First-principles data

[r²SCAN+rVV10] SrHg(110) on CaTa4O11(11-20) (remark: this method failed a lab check: work of separation): work of interfacial separation = 1.48 J/m2
[r²SCAN with HSE06 band edges] crystalline NbC–amorphous HfO2 interface, with 2 interfacial O atoms per nm² (remark: a learned potential made the glass; doubtful): Schottky barrier Φp = 2.841 eV
[r²SCAN+rVV10 with HSE06 band edges] Pm-3m TaIr3(110) on F-43m AlAs(110) (remark: this method failed a lab check: a barrier's change between two metals on one substrate): Schottky barrier Φn = 0.93 eV, Schottky barrier Φp = 1.05 eV
[r²SCAN+rVV10] bilayer NaInI4O12 (remark: this method failed a lab check: normal stiffness): out-of-plane interlayer force constant per unit area = 97.2 GPa/nm